DFT results

Q: What does HISS give for a vacancy of In in InGaZnO4 (P2/m) (with its cations ordered, on the In site with 6 O neighbours at a mean 2.19 Å, net spin 1 μB at charge 0 and 2 μB at charge -1, in a metastable form at charge 0) (remark: may be a broken-symmetry spin state; one charge is never the lowest (negative U); other motions may carry the capture; such barriers missed their lab check, and real ones can be far lower)?
A: The Marcus barrier for electron capture in charge state 0 is 0.32 eV.

Q: What does DD-r2SCAN give for W at an interstitial site (Wᵢ) in 4H-SiC (spin-polarized, total moment 0 μB at charge state +2 and 1 μB at charge state +1) (remark: such barriers missed their lab check, and real ones can be far lower)?
A: The Marcus barrier for electron capture in charge state +2 is 1.72 eV, the height of the crossing point above the initial-state minimum in the configuration coordinate diagram, hole capture at q = +1 is 1.16 eV and the Eb (Marcus), hole capture, q = +1 is 0.43 eV.

Task: estimate the DFT-r2SCAN result for B on Al's site in wurtzite AlN (P63mc) (net spin 1 μB at charge +1 and 0 μB at charge 0) (remark: from an extrapolated curve; such barriers missed their lab check, and real ones can be far lower).
Answer: Marcus barrier for electron capture in charge state +1 2.08 eV, height of the crossing point above the initial-state minimum in the configuration coordinate diagram, hole capture at q = 0 0.45 eV and Eb (Marcus), hole capture, q = 0 0.32 eV

Q: What does HISS give for Be replacing In (Be_{In}) in bixbyite In₂O₃ (In site in a shell of 6 O, mean radius 2.19 Å, charge states +1 and 0 with net moments of 2 μB and 1 μB respectively) (remark: the same atoms are lower as another defect; the host also self-traps holes; such barriers missed their lab check, and real ones can be far lower)?
A: The Eb (Marcus), hole capture, q = 0 is 0.00 eV.